{"formula": "Ti5Si3", "sg": "P63/mcm", "case": "interstitial Cl, most stable site, Cl next to 6 Ti, Cl taken from Cl2 gas", "xc": "RPBE on rescaled r2SCAN geometries", "remark": "not checked against measurements", "solution energy E_sol excluding zero-point energy [eV]": -1.04, "dissolution energy with r2SCAN zero-point correction [eV]": -1.00}
{"formula": "N2TaTi", "sg": "I41/amd", "case": "Si substitutional on N (SiN), alloy with an ordered atomic arrangement", "xc": "RPBE on r2SCAN geometries", "remark": "not checked against measurements", "solution energy of Si relative to bulk Si and N2 [eV]": 5.23}
{"formula": "MoN", "sg": "Pnma", "case": "one Br atom captured by the Mo monovacancy, Br in V_Mo (5 Mo, 6 N nearby), displaced host N, solution energy with vacancy formation, Br from HBr, H2 released, μ_Mo = elemental Mo", "xc": "PBEsol on rescaled r2SCAN geometries", "remark": "not checked against measurements; the defect's cell may have distorted, which slightly raises its energy; the small cell strains the trapped impurity, raising its energy", "solution energy E_sol excluding zero-point energy [eV]": 7.23, "dissolution energy with r2SCAN zero-point correction [eV]": 7.25}
{"formula": "SiTi", "sg": "Pnma", "case": "Pt at an interstitial site (Pt_i)", "xc": "PBEsol on r2SCAN geometries", "remark": "not checked against measurements; it pushes an atom of Si off its site", "heat of solution of Pt from bulk platinum [eV]": 2.92}
{"formula": "NiSi2", "sg": "Fm-3m", "case": "one N atom captured by the Ni monovacancy, N neighboring 3 Si, incl. Ni vacancy formation, μ_N from N2(g), μ_Ni from pure Ni", "xc": "PBEsol on rescaled r2SCAN geometries", "remark": "not checked against measurements", "solution energy E_sol excluding zero-point energy [eV]": 2.61, "dissolution energy with r2SCAN zero-point correction [eV]": 2.65}
{"formula": "interstitial Ag in organosilicate glass (SiCOH) with a methyl-to-Si ratio of 1", "case": "q = 0, average of the lowest-energy sites of the cells", "xc": "r²SCAN", "remark": "not checked against measurements; the glass is a bond-switching model", "incorporation energy with respect to bulk Ag [eV]": 2.60, "solution energy with a gas-phase Ag atom as reference [eV]": -0.27}
{"formula": "MoSi2", "sg": "I4/mmm", "case": "Be substitutional on Mo (BeMo), chemical potentials bounded by the elemental phases or spontaneous vacancy formation, competing compounds not considered", "xc": "RPBE on r2SCAN geometries", "remark": "not checked against measurements; may not be converged with the cell's size", "Be impurity formation energy in the Mo-rich limit, referenced to bulk Be [eV]": 3.74, "Be impurity formation energy in the Si-rich limit, referenced to bulk Be [eV]": 2.36}
{"formula": "WC", "sg": "P-6m2", "case": "interstitial Sb", "xc": "RPBE on r2SCAN geometries", "remark": "not checked against measurements; it pushes an atom of C off its site", "heat of solution of Sb from bulk antimony [eV]": 12.64}
{"formula": "Si2V", "sg": "P6222", "case": "one N atom captured by the V monovacancy, relative to the defect-free crystal, N adjacent to 4 Si, NH3 as N source and H2 as by-product, pure V as reservoir for the removed V", "xc": "PBEsol on rescaled r2SCAN geometries", "remark": "not checked against measurements", "solution energy E_sol excluding zero-point energy [eV]": 5.26, "dissolution energy with r2SCAN zero-point correction [eV]": 4.84}
{"formula": "W", "sg": "Pm-3n", "case": "Sb on W's site, the lowest of the inequivalent sites", "xc": "r²SCAN", "remark": "not checked against measurements", "heat of solution of Sb from bulk antimony [eV]": 1.93}
{"formula": "AlCV2", "sg": "P63/mmc", "case": "Pt at an interstitial site (Pt_i)", "xc": "r²SCAN", "remark": "not checked against measurements", "heat of solution of Pt from bulk platinum [eV]": 1.66}
{"formula": "Ni3Si", "sg": "Pm-3m", "case": "vanadium substitutional on Si, chemical potentials bounded by the elemental phases or spontaneous vacancy formation, competing compounds not considered", "xc": "PBEsol on r2SCAN geometries", "remark": "not checked against measurements", "V impurity formation energy in the Ni-rich limit, referenced to bulk V [eV]": -0.99, "V impurity formation energy in the Si-rich limit, referenced to bulk V [eV]": 1.12}
{"formula": "NW", "sg": "Pm-3m", "case": "one Cl atom captured by the W monovacancy, V_W-trapped Cl, 3 W/7 N coordination, host N relaxed away from lattice sites, V_W formation counted, referenced to Cl2(g) and pure W", "xc": "RPBE on rescaled r2SCAN geometries", "remark": "not checked against measurements", "solution energy E_sol excluding zero-point energy [eV]": 3.42, "dissolution energy with r2SCAN zero-point correction [eV]": 3.47}
{"formula": "Si2Zr", "sg": "Cmcm", "case": "Fe substitutional on Zr (FeZr)", "xc": "optB86b-vdW on r2SCAN geometries", "remark": "not checked against measurements; may not be converged with the cell's size", "solution energy of Fe relative to bulk Fe and bulk Zr [eV]": 3.26}
{"formula": "CZr", "sg": "Fm-3m", "case": "Ag at an interstitial site (Ag_i)", "xc": "PBEsol on r2SCAN geometries", "remark": "not checked against measurements; it pushes an atom of C off its site", "heat of solution of Ag from bulk silver [eV]": 6.90}
{"formula": "RuO2", "sg": "P42/mnm", "case": "interstitial N, most stable site, N takes a site of O and pushes that atom out, N next to 1 O, host O displaced off the lattice sites, N taken from NH3 with release of H2", "xc": "r²SCAN", "remark": "not checked against measurements; run without spin, though r2SCAN would give the crystal moments", "solution energy E_sol excluding zero-point energy [eV]": 4.94, "zero-point-corrected energy of solution ΔE_sol [eV]": 4.53}
{"formula": "B2Ti", "sg": "P6/mmm", "case": "Ir substitutional on Ti (IrTi), chemical potentials bounded by the elemental phases or spontaneous vacancy formation, competing compounds not considered", "xc": "r²SCAN", "remark": "not checked against measurements; may not be converged with the cell's size", "Ir impurity formation energy in the Ti-rich limit, referenced to bulk Ir [eV]": 5.31, "Ir impurity formation energy in the B-rich limit, referenced to bulk Ir [eV]": 1.94}
{"formula": "CNTi2", "sg": "I41/amd", "case": "Au substitutional on Ti (AuTi), alloy with an ordered atomic arrangement", "xc": "optB86b-vdW on r2SCAN geometries", "remark": "not checked against measurements", "solution energy of Au relative to bulk Au and bulk Ti [eV]": 8.08}
{"formula": "interstitial Li in amorphous TiB2", "case": "initial guess: largest voids, structure relaxed, mean across sites", "xc": "RPBE on r2SCAN geometries", "remark": "not checked against measurements; a learned potential made the glass; the glass settled further at some sites", "incorporation energy with respect to bulk Li [eV]": -0.20}
{"formula": "AlRu", "sg": "Pm-3m", "case": "vanadium substitutional on Ru, chemical potentials bounded by the elemental phases or spontaneous vacancy formation, competing compounds not considered", "xc": "RPBE on r2SCAN geometries", "remark": "not checked against measurements", "V impurity formation energy in the Ru-rich limit, referenced to bulk V [eV]": 0.68, "V impurity formation energy in the Al-rich limit, referenced to bulk V [eV]": -0.59}
{"formula": "AlNTi2", "sg": "P63/mmc", "case": "O at an interstitial site (O_i), energetically preferred site, O with 3 Al and 2 Ti neighbors, H2O as the O source, H2 released", "xc": "r²SCAN", "remark": "not checked against measurements", "solution energy E_sol excluding zero-point energy [eV]": -1.29, "zero-point-corrected energy of solution ΔE_sol [eV]": -1.52}
{"formula": "PtAl2", "sg": "Fm-3m", "case": "Bi on Al's site", "xc": "RPBE on r2SCAN geometries", "remark": "not checked against measurements", "solution energy of Bi relative to bulk Bi and bulk Al [eV]": 1.85}
{"formula": "B2Zr", "sg": "P6/mmm", "case": "Os substitutional on B (OsB), chemical potentials bounded by the elemental phases or spontaneous vacancy formation, competing compounds not considered", "xc": "r²SCAN", "remark": "not checked against measurements; may not be converged with the cell's size", "Os impurity formation energy in the Zr-rich limit, referenced to bulk Os [eV]": 4.78, "Os impurity formation energy in the B-rich limit, referenced to bulk Os [eV]": 6.38}
{"formula": "Pd", "sg": "Fm-3m", "case": "I trapped at a vacancy, I next to 12 Pd, including the vacancy's formation, I taken from HI with release of H2", "xc": "r²SCAN", "remark": "not checked against measurements; run without spin, though r2SCAN would give the crystal moments", "solution energy E_sol excluding zero-point energy [eV]": 0.64, "zero-point-corrected energy of solution ΔE_sol [eV]": 0.64}